DFT results

clean TiN(100), RuO4 adsorbed on a full inhibitor layer of pivalic acid (bound by tBuCOOH → C5H9O2* + ½ H2; 3.9 per nm²), less one molecule per cell,, 1.78 nm² cell / rev-vdW-DF2//r²SCAN+rVV10 (remark: not checked against measurements; its electronic state is in doubt) / adsorption energy for molecular (undissociated) adsorption, negative if favorable -3.55 eV
pair of neutral Ba and Re atoms in vacuum, lowest electronic state found, relative to the separate atoms / scalar-relativistic LDA (remark: not checked against measurements; lacks spin-orbit coupling, which matters here) / interaction potential at an internuclear distance of 2 Å -0.129 eV / interaction potential at an internuclear distance of 2.2 Å -2.036 eV / interaction potential at an internuclear distance of 2.4 Å -2.440 eV
β-Ga2O3 (C2/m), C on O's site next to interstitial H, in its lowest form at each charge / DFT-r2SCAN (remark: not checked against measurements) / relaxation volume in charge state +3 with the Fermi level at the valence band maximum 7.9 Å^3 / relaxation volume ΔV_rel of the +3 charge state, Fermi energy at the conduction band edge 29.5 Å^3 / slope of defect formation energy vs. (001) biaxial tensile strain, charge state +3, Fermi level at VBM 5 meV/% / strain derivative of the defect formation energy under uniaxial tension along [100], charge state +3, Fermi level at the VBM 110 meV/%
hydroxylated monoclinic HfO2 (-111) facet with 2.3 terminal OH and 2.3 μ-OH groups per nm², surface Hf atom (bonded to 6 O, and to N of the adsorbate; 1.8 Å below the adsorbate-free surface's top heavy atom) beside intact adsorbed trisilylamine, coverage 0.76 per nm² / r²SCAN on r²SCAN+rVV10 geometries / ground-state partial charge on Hf from Bader analysis 2.65 e / Bader charge of Hf with the core hole (hole charge included) 2.79 e